Calculated properties

baddeleyite-type HfO2, Fe in an interstitial position, charge 0, spin 1, about C1 symmetry, nucleus: Hf with 7 O at 2.10 to 2.24 Å and 1 Fe at 2.73 Å, 2.73 Å from the atom with the most spin | r2SCAN on HSE06 geometries (remark: hardly checked against measurements for such a metal; the orbital term is left out, and may be large; the isotropic part lacks core polarization) | isotropic ¹⁷⁷Hf hyperfine coupling a -1.10 MHz | axial ¹⁷⁷Hf hyperfine coupling b (A∥ = a + 2b) -1.56 MHz